Calculated properties

1. LiGa2 (space group P6222): r2SCAN meta-GGA net magnetic moment 0.00 μB/atom
2. rhombohedral AgPbO2 (space group R-3m): r2SCAN meta-GGA net magnetic moment 0.00 μB/atom
3. trigonal ThCu2P2 (space group P-3m1): r2SCAN meta-GGA net magnetic moment 0.00 μB/atom
4. YSc2N (space group P63/mmc): r2SCAN meta-GGA net magnetic moment 0.00 μB/atom
5. rhombohedral Hf5B2CTe2 (space group R-3m): r2SCAN meta-GGA net magnetic moment 0.00 μB/atom
6. trigonal Ca2Sb2Te2S3 (space group P-3m1): HSE06+D3 net magnetic moment 0.00 μB/atom
7. ilmenite-type AgSbO3: r2SCAN meta-GGA net magnetic moment 0.00 μB/atom
8. tetragonal CuAu3H (space group P4/nmm): r2SCAN meta-GGA net magnetic moment 0.00 μB/atom
9. trigonal BaSrMg4N4 (space group P-3m1): r2SCAN meta-GGA net magnetic moment 0.00 μB/atom
10. rhombohedral SbN (space group R3m): r2SCAN meta-GGA net magnetic moment 0.00 μB/atom
11. orthorhombic LaOS (space group Cmce): r2SCAN meta-GGA net magnetic moment 0.00 μB/atom
12. monoclinic Pd7Ga2O10 (space group P2/m): r2SCAN meta-GGA net magnetic moment 0.00 μB/atom